Calculated properties

Calculations on Ba2ZrS4 (space group P42/ncm, no. 138) with r²SCAN+rVV10 yield a net magnetic moment μ of 0.00 μB/atom.

With r²SCAN+U, we obtain for monoclinic potassium gadolinium double tungstate a theoretical Eg^dir of 4.21 eV and a theoretical energy gap including spin-orbit interaction of 4.15 eV. Measurements on it find a band gap of 4.3 eV (single crystal) and a band gap of 4.05 eV.

With DD-RSH-CAM, we obtain for TiO2 (space group P-3m1) a theoretical E_gap of 5.48 eV. In the lab, TiO2 (phase not stated) shows a band gap of 3.05 eV (above 800 K).

Calculations on NbBr2Cl2 (space group Immm, no. 71) with r²SCAN+rVV10 yield an E_form of -1.35 eV per atom.

Calculations on Zr2InC MAX phase (space group P63/mmc, no. 194) with r2SCAN yield an E_form of -0.83 eV per atom.

Calculations on Y4Te7 (space group P-42m, no. 111) with r²SCAN+rVV10 yield a phonon mean free path at 50% cumulative lattice thermal conductivity at 300 K (BTE, r2SCAN) of 16.7 nm and a relative weight of four-phonon processes in the scattering of heat-conducting phonons at 300 K (r2SCAN Boltzmann transport) of 5.8 %.

Calculations on CaMgGeO4 olivine with Boltzmann equation in r²SCAN yield a ratio of coherence conductivity κc to total lattice thermal conductivity κL at 300 K (BTE with the r2SCAN functional) of 5.50 %, a ratio of maximum to minimum directional lattice thermal conductivity at 300 K from the Boltzmann transport equation with the r2SCAN functional of 1.57, a lattice thermal conductivity along the least conductive direction at 300 K (BTE, r2SCAN) of 5.09 W/mK, an average phonon broadening relative to mode frequency at 300 K from the BTE with the r2SCAN functional of 1.63 % and a directionally averaged lattice contribution to the thermal conductivity at 300 K (DFT, r2SCAN) of 6.82 W/mK.

Calculations on PrPd4Ag (space group F-43m, no. 216) with r2SCAN yield a shear modulus μ of 47 GPa and a Young's modulus of 126 GPa.